DFT results

Task: estimate the DFT (r2SCAN) result for Ti2WCo9 (P-3m1).
Answer: computed band gap 0.00 eV

Q: What does DFT (r2SCAN) give for cubic Li19Sc4RhGa8 (F-43m, no. 216)?
A: The energy of formation is -0.29 eV/atom.

Task: estimate the DFT (r2SCAN) result for triclinic Fe3CoAl4 (P1, no. 1).
Answer: energy of formation -0.23 eV/atom

Q: What does DFT (r2SCAN) give for hexagonal Cr2CAs (P63/mmc, no. 194)?
A: The largest atomic moment is 2.02 μB, the magnetisation is 0.00 T, the size of the spin polarisation at Fermi level is 0.00 % and the lead of parallel spins over the best other order is -146.7 meV per magnetic atom.

Task: estimate the PBEsol+DMFT at 600 K with a fixed double counting result for tetragonal Sc2Fe3Ge2Si3 (P4/mnc, no. 128) (double counting: fixed, kelvin: 600).
Answer: magnetic ions' share of the states at the poorer edge of the gap by DMFT, taken as 0 if there is no gap or a wide band sets it 0.00 %

Q: What does DFT (r2SCAN) give for the (100) surface plane of monoclinic Cu3O4 (P21/c, no. 14)?
A: The surface energy is 0.90 J/m2.

Task: estimate the optB86b-vdW result for tetragonal Bi2TiO5 (P4mm, no. 99).
Answer: density 7.21 g/cm³ and energy above competing phases 165 meV/atom

Q: What does DFT (r2SCAN) give for Ti2ReCo (Fm-3m)?
A: The shear modulus is 104 GPa and the Young's modulus is 265 GPa.

Q: What does r2SCAN+rVV10 give for tetragonal AgGa2As (P4/mmm, no. 123)?
A: The energy of formation is 0.09 eV/atom.

Task: estimate the r2SCAN+rVV10 result for HfNiAs2 (P42/mmc).
Answer: net moment 0.00 μB/atom

Q: What does DFT (r2SCAN) give for hexagonal WBe2C2 (P63/mmc, no. 194)?
A: The energy of formation is -0.22 eV/atom.

Q: What does r2SCAN+rVV10 give for trigonal Ag3RuCl6 (P-31c, no. 163)?
A: The energy of formation is -0.70 eV/atom.